As measured, Nb2O5 (phase not stated) has an electron affinity of 4.25 eV. According to RPBE, a (100)-oriented surface of R-Nb2O5 (slab thickness = 6.4 Å) has an electron affinity χ of 3.67 eV.
According to PET-OMat-S (machine-learned potential), orthorhombic AlSc2N3 in Immm, #71 has a G_VRH of 146.5 GPa and an isotropic Young's modulus in the Voigt–Reuss–Hill (VRH) scheme of 356.3 GPa.
At the rSCAN level, a two-dimensional (2D) nanosheet of BiSbTe3 shows an electron affinity χ of 4.43 eV.
According to DFT-PBE, the (101) surface of BaSrCl4 in P4/mmm (4.1 Å film) has an electron affinity χ of 2.04 eV.